Computed values

compound  symmetry  system  theory  computed electronic band gap [eV]
L21 MnIr₂Ga  -  -  HSE06  0.0
C₁₂H₁₂Br₂Cl₂CuN₂  P1̄  under biaxial strain of -1.5% in the (001) plane  N12-SX  3.0